Calculated properties

Q: What does PBEsol give for ordered In0.5Ga0.5Sb in P3m1, No. 156?
A: The G_VRH is 23.87 GPa, the Young's modulus (Voigt–Reuss–Hill average) is 61.04 GPa, the single-crystal elastic constant C11 is 79.35 GPa, the single-crystal elastic constant C12 is 31.63 GPa, the single-crystal elastic constant C13 is 23.70 GPa and the single-crystal elastic constant C33 is 97.63 GPa.